bare CoSi2(111), ending in a Si-Co-Si trilayer, ordered monolayer of the thiol C4H10S (R-SH → RS* + ½ H2, R = butyl), 4.1 molecules per nm², 2 per cell; rev-vdW-DF2 (remark: this kind of calculation missed its lab check); height of the monolayer's topmost atom above that of the uncoated surface, excluding hydrogen atoms 5.7 Å
zinc-blende GaAs (space group F-43m), Zn on Ga's site next to a vacancy of As, charge -1, spin 1/2, about Cs symmetry, nucleus: Ga with 4 As at 2.45 to 2.46 Å, 4.14 Å from the atom with the most spin, mean of 2 alike; DFT-HSE06 (remark: this charge is never the stable one; the isotropic part lacks core polarization); ⁶⁹Ga isotropic hyperfine coupling 146 MHz; ⁶⁹Ga anisotropic hyperfine parameter b (A∥ = a + 2b) 6.15 MHz
the gas-phase ligand exchange ZrF4 + TiCl4 → ZrClF3 + TiCl3F; ωB97X-D3(BJ); reaction entropy ΔSr (298 K, 1 bar) 23.8 J/(mol K); ΔZPE_rxn 0.5 kJ mol⁻¹
monoclinic HfO2 (space group No. 14), lutetium replacing hafnium adjacent to tungsten replacing hafnium, charge 0, spin 1/2, about C1 symmetry, nucleus: O with 1 W at 1.92 Å, 1 Hf at 2.10 Å and 1 Lu at 2.32 Å, 1.92 Å from the atom with the most spin; r2SCAN on HSE06 geometries (remark: in a test radical the isotropic part was over 25% off the all-electron value); isotropic ¹⁷O hyperfine constant A_iso -2.85 MHz; electron–nuclear dipolar coupling constant T for ¹⁷O (A∥ = A_iso + 2T) -6.67 MHz
Pd2Al3 (space group No. 164), suspended (10-10)-oriented film, 1.17 nm in thickness,, 10 atomic layers, Al-terminated on both sides, T = 300 K, transport along [0001]; PBEsol on rescaled r2SCAN geometries (remark: not checked against measurements); ballistic conductance per unit width for a Fermi level shift of -0.2 eV 4.77 G₀/nm; ballistic conductance per unit width for a Fermi level shift of -0.1 eV 4.74 G₀/nm; ballistic conductance per unit width for a Fermi level shift of +0.1 eV 5.40 G₀/nm; ballistic conductance per unit width for a Fermi level shift of +0.2 eV 5.86 G₀/nm
HfZrO4 (space group Pc), N on O's site next to Si on Hf's site, polar orthorhombic phase, Hf and Zr in alternate (001) planes, charge +2, at a 4-fold site of O, C1 symmetry, local vibrational mode: the 3rd highest of 4, mainly a stretch of O-Si; DFT-r2SCAN; mode kinetic energy fraction on O at 1.65 Å from the defect's Si 0.47; fractional contribution of the defect's silicon atom to the kinetic energy of the mode 0.34; mode kinetic energy fraction on O at 1.66 Å from the defect's Si 0.09
interstitially incorporated In in amorphous Ta3N5, q = +1, midgap Fermi level, mean over the most stable site in each supercell; DD-PBE0 on r2SCAN geometries (remark: not checked against measurements; a learned potential made the glass; charge or spin leaves the guest in some cells); incorporation energy relative to an isolated In atom -2.54 eV
regular O atom (as a self-trapping site) near the interface of amorphous Al2O3 on amorphous InGa3Zn2O8, 1.9 Å into the amorphous Al2O3 from interface 2, at a site bonded to 2 Al, Fermi level at the VBM of amorphous InGa3Zn2O8; DFT-HSE06 (remark: one site in one model; not checked against measurements); formation energy relative to the as-built neutral site at charge +2 -1.62 eV; formation energy relative to the as-built neutral site at charge +1 -0.86 eV; formation energy relative to the as-built neutral site at charge 0 0.00 eV
ligand-elimination step IrF* + H* → Ir* + HF* on Ir(100); RPBE//rev-vdW-DF2 (remark: the saddle is only one stage's, and another may be higher; DFT didn't follow the whole path); activation energy relative to the separately adsorbed reactants 1.50 eV
MgZnO2 (space group Pmc21), Ga on Mg's site, an ordered alloy, in the growth that favours it most, with chemical potentials relative to the elements of -0.48 eV for Ga and -2.66 eV for Mg; r2SCAN with HSE06 band edges + a hydrogenic model with r2SCAN's band mass (remark: the host itself is unstable; the chemical potentials are unsure; not checked against measurements); defect formation energy ΔHD,q (q = 0, EF = EV) 0.41 eV
CaF2 (space group Fm-3m), interstitial Au; DFT-r2SCAN (remark: the spin is unsure; a lower state may be missing; the guest may have taken a host atom's site); number of unpaired electrons per defect of charge +3 0.0; number of unpaired electrons per defect of charge +2 1; number of unpaired electrons per defect of charge -1 0.0; local magnetic moment on the Au atom in charge state +2, within its PAW sphere 0.63 μB
a-InGaZnO (In:Ga:Zn = 3:1:1), O atom (of those within 4 Å) whose 1s level changes most at an O vacancy (charge +2); LAK with a full core hole on r2SCAN geometries (remark: such values missed their lab check; a learned potential made the glass; some sites aren't minima in HSE06; some sites include a lasting rearrangement of the glass); mean change in the O K-edge absorption threshold of each atom on introducing the defect, over the 4 O atoms bonded to 3 In -0.13 eV; mean change in the O K-edge absorption threshold of each atom on introducing the defect, over the 4 O atoms bonded to 4 In -0.48 eV; per-atom defect-induced shift of the O K-edge onset, averaged over the 5 O sites coordinated by 1 In, 1 Ga and 1 Zn -0.51 eV; defect-induced shift of the O K-edge XANES centroid for the same atom (mean of 34 sites) -0.11 eV; O K-edge absorption centroid shift relative to the same atom without the defect, minimum over 34 sites -0.38 eV; shift in the center of gravity of the O K-edge absorption spectrum relative to the same atom in the defect-free structure, highest value among 34 sites 0.22 eV
V_O + N near the interface of a-ZrO2 on a-SiO2, in the amorphous ZrO2, 0.3 Å away from interface 1; HISS (remark: one site in one model; a lower structure may be missing; not checked against measurements); passivation reaction energy referenced to N2 molecules, with the Fermi level at mid-gap of amorphous ZrO2 (negative = exothermic) 1.03 eV; energy change on passivation from NH3, evolving 3/2 H2, with the Fermi level at midgap of amorphous ZrO2 (exothermic < 0) 2.26 eV
Na-substituted wurtzite ZnO, 4.17% on cation sites, with 2.08% of O sites vacant to compensate, cell relaxed to zero stress, single Zn46Na2O47 SQS, lowest-energy polarization inversion path found with no imposed uniformity, 48 f.u.; r2SCAN+rVV10 (remark: not checked against measurements); polarization reversal barrier 55.2 meV per formula unit
α-cristobalite SiO2(101) with a single-silanol density of 4.9 nm⁻², band of the Hf-O stretch of OH bonded to Hf (mixed with the motion of the slab's own bonds; the highest in wavenumber of 3 such; one mode per cell) at the reacting site before the step Hf-O-H* + SiH(NMe2)3 → Hf-O-SiH(NMe2)2* + HNMe2 (earlier: HfCl4 binds at O-H and loses Cl as HCl, then H2O replaces the grafted group's Cl with OH, releasing HCl (three times)), in-plane cell area of 1.6 nm²; rev-vdW-DF2; average interatomic distance in the bonds that stretch 1.925 Å
single Ta atom adsorbed on Ru(0001) at a biaxial strain of −3%; r2SCAN+rVV10 (remark: not checked against measurements); lowest hopping diffusion barrier 0.519 eV
ZrN (space group No. 225), cadmium replacing zirconium; RPBE on r2SCAN geometries (remark: not checked against measurements); defect formation energy of dissolved Cd, chemical potentials fixed by bulk Cd and bulk Zr 4.64 eV
amorphous InGaZnO4 (cooled at 270 K/ps), Zn atom (bonded to 4 O; 2.53 Å from the defect) at an O vacancy (charge +2; the missing O was bonded to 1 In, 1 Ga and 1 Zn; nearest metals Zn at 1.9 Å, In at 2.2 Å, Zn at 2.5 Å, Ga at 3.1 Å and Zn at 3.4 Å); DFT-r2SCAN (remark: such values missed their lab check; a learned potential made the glass; includes a lasting rearrangement of the glass); QCC C_Q for Zn-67 28.7 MHz; asymmetry ηQ of the quadrupole coupling tensor 0.17
Si on Ga's site with added H near the interface of pseudomorphic Al0.25Ga0.75N on GaN(0001), 4.2 Å into the Al0.25Ga0.75N from interface 1, the Ga face, (0001), of GaN against Al0.25Ga0.75N; DFT-HSE06 (remark: one site in one model; the passivant doesn't stay bonded at the defect; its depth differs with its charge); net magnetic moment (spin only) in charge state +2 0.00 μB
zinc-blende ZnS (space group No. 216), sulfur on the zinc site, charge +1, Cs but nearly C2v symmetry, local vibrational mode: the highest of 3; DFT-r2SCAN; fractional contribution of the defect's sulfur atom to the kinetic energy of the mode 0.45; fractional contribution to the mode kinetic energy from the greater contributor of 2 sulfur atoms 2.13 Å from the defect's sulfur 0.24; fractional contribution to the mode kinetic energy from the lesser contributor of 2 sulfur atoms 2.13 Å from the defect's sulfur 0.23; displacement angle θ relative to ⟨100⟩ (defect S) 1 deg
vitreous ZnSnO3, reaction Sn-O + H2O → Sn-OH + H-O of one molecule with one Sn-O bond, for a single typical 2.13 Å bond, target Sn 6-fold coordinated by O, leaving O attached to 1 Zn and 2 Sn at 102° and 134° to the bond; r2SCAN+rVV10 (remark: this method missed its lab check on reaction energies; a learned potential made the glass; other bonds change too; the search is unsure in glasses with a metal; the molecule falls apart with no barrier; the attacked bond doesn't fully break); ΔrE relative to the infinitely separated molecule and glass, negative if exoergic 1.12 eV
a-InGaZnO (In:Ga:Zn = 10:1:1), Ga atom (bonded to 5 O; 3.99 Å from the defect) at an O vacancy with one H 3.6 Å away (charge -1; as H on metal; the missing O was bonded to 3 In and 1 Zn; the metals nearest to the vacant site are In at 1.7 Å, In at 2.0 Å, In at 2.3 Å, In at 3.5 Å and In at 3.9 Å); LAK on r2SCAN geometries (remark: such values missed their lab check; a learned potential made the glass; it may ionize in a larger cell; metals trap two of the electrons, and in HSE06 such forms are almost never as stable as charge +1); gallium-71 quadrupolar coupling C_Q 16.5 MHz
amorphous In-Zn-O with In:Zn = 1:1, O atom (bonded to 2 In and 2 Zn; 3.04 Å from the defect) at an O vacancy with one H 2.0 Å away (charge -1; as H on metal; the missing O was bonded to 3 In and 1 Zn; the metals nearest to the vacant site are Zn at 1.5 Å, In at 2.0 Å, In at 2.3 Å, In at 2.8 Å and In at 3.0 Å); DFT-r2SCAN (remark: not checked against measurements; a learned potential made the glass; it may ionize in a larger cell; metals trap two of the electrons, and in HSE06 such forms are almost never as stable as charge +1; without the cell's charged background, about 0.2 eV higher per unit of positive charge; with the core hole its sign may differ); O 1s XPS binding energy shift (initial-state approximation) referenced to the mean of all O sites in the defect-free film -0.20 eV; initial-state oxygen 1s core-electron binding energy minus that of the same atom without the defect -0.09 eV
adsorbate-free AlN(10-10), band of the antisymmetric Al-N stretch of N bonded to three Al and Si (mixed with the Si-C stretch of CH3 bonded to Al and Si; the lower in wavenumber of 2 such; one mode per cell) at the reacting site after the step SiMe3(NMe2) → SiMe3* + NMe2*, in-plane cell area of 0.9 nm²; r2SCAN+rVV10 (remark: the product may have lower forms); band position (harmonic approximation) 610 1/cm